First-principles data

1. monoclinic Ag₂SiTe₃ (space group P2₁/c): r2SCAN+SOC VB spin splitting 0.00 meV, spin-splitting parameter α of the valence band 0.00 eV Å, SOC-induced conduction-band spin splitting 0.00 meV, spin-splitting parameter α of the conduction band 0.00 eV Å
2. tetragonal SiSe₂ (space group P4̄m2): HSE06 calculated minimum direct band gap 1.87 eV, calculated E_gap with SO coupling 1.81 eV; vs observed: SiSe2 (phase not stated): band gap = 2.4 eV
3. ScZrInAl (space group P4mm): r2SCAN plasma frequency 3.75 eV, rms electron group velocity at E_F 3.94 ×10⁵ m/s, product of resistivity and mean free path 15.4 ×10⁻¹⁶ Ω m², minimum unscreened plasma frequency 2.51 eV, largest principal plasma frequency 4.23 eV, ρ_0λ along the best axis 12.4 ×10⁻¹⁶ Ω m²
4. tetragonal Ti₂VIn (space group P4/mmm): r2SCAN mean Ti Bader volume 13.6 Å³, mean V Bader volume 17.2 Å³, mean In Bader volume 25.2 Å³
5. Ti4GaSn (space group P-6m2): r2SCAN normalized volume derivative of the magnetic moment, (V/M)(dM/dV) 7.53, bulk modulus (K) 118 GPa
6. monoclinic Cs₂CrCl₄F₂ (space group C2/m): r2SCAN+U+rVV10 formation energy relative to the convex hull 84 meV per atom, density 3.63 g/cm^3
7. cubic TiSnF₆ (space group Fm3̄m): r2SCAN effective mass of electrons 23.00 mₑ
8. rhombohedral La₄Zn₃Sn (space group R3̄m): r2SCAN unscreened free-electron (Drude) plasma energy 2.95 eV, smallest principal value of unscreened ħω_p 2.52 eV, first (lowest) plasmon energy 11.86 eV, plasmonic figure of merit −ε′/ε″ at 633 nm 0.14, absorptance averaged over the solar spectrum in the opaque limit 41 %, daylight transmission at 10 nm thickness 23 %
9. monoclinic Li₃PmTb₂Se₆ (space group C2/m): r2SCAN shifted to the HSE06 gap refractive index along c* at a wavelength of 589 nm 2.56, a-axis refractive index at 589 nm 2.71, refractive index at 589 nm for light polarized along b 2.71
10. 2H-AgFeO₂ (space group P6₃/mmc): r2SCAN+U Pugh's ratio B/G 3.64, longitudinal speed of sound 5.58 km/s, transverse sound velocity 2.50 km/s, mean sound speed 2.82 km/s, Debye temperature θ_D 362 K, amorphous limit of the lattice thermal conductivity 1.1 W/(m·K)
11. VAl28 (space group I-43m): r2SCAN average QTAIM charge of V 0.61 e, average QTAIM charge of Al -0.02 e
12. tetragonal Mg₄Pt₁₅Zn (space group P4/mmm): r2SCAN mean Mg Bader volume 4.9 Å³, mean Pt Bader volume 18.2 Å³, mean Zn Bader volume 9.8 Å³
13. orthorhombic DyOsB₂ (space group Pnma): r2SCAN unscreened free-electron (Drude) plasma energy 2.00 eV, smallest principal value of unscreened ħω_p 1.74 eV, first (lowest) plasmon energy 19.97 eV, absorptance averaged over the solar spectrum in the opaque limit 51 %, daylight transmission at 10 nm thickness 24 %, spectral extent of optical hyperbolicity 0.00 eV
14. orthorhombic ZrSiAs (space group Pnma): r2SCAN reflectivity at 450 nm 49 %, reflectivity at 550 nm 47 %, reflectivity at 633 nm 45 %, reflectivity at 650 nm 45 %
15. cubic PuAs (space group Pm3̄m): r2SCAN Fermi-level density of states 0.76 per eV per atom
16. monoclinic Ca₃MgBr₆Cl₂ (space group C2/m): r2SCAN+rVV10 E_form -2.3 eV atom⁻¹